Calculated properties

Task: estimate the PET-OMat-S+D3(BJ) (machine-learned potential) result for a free-standing 2D crystal of In₂Sb₂TeSe₅.
Answer: enthalpy of mixing from the two-dimensional end members InSbTe₃ and InSbSe₃ of the same structure type 17.32 meV atom⁻¹

Q: What does LDA give for a free-standing 2D crystal of In₂Sb₂Te₃Se₃ (remark: doubtful: it includes the strain energy of another functional's geometry)?
A: The enthalpy of mixing from the two-dimensional end members InSbTe₃ and InSbSe₃ of the same structure type is 20.65 meV atom⁻¹.

Q: What does PBE give for a sheet of InSbTeSe2 (remark: doubtful: it includes the strain energy of another functional's geometry)?
A: The enthalpy of mixing from the two-dimensional end members InSbTe₃ and InSbSe₃ of the same structure type is 24.09 meV atom⁻¹.